PbSnO4 (P21212) by HSE06 -> net spin moment 0.0 μ_B/atom